Task: estimate the r2SCAN result for rhombohedral PtIr2O6 [R-3m].
Answer: crystallographic density Dx 10.24 g/cm³, decomposition energy (negative if stable) 221 meV per atom, cohesion energy 4.73 eV atom⁻¹ and density of states at the Fermi energy 0.42 per eV per atom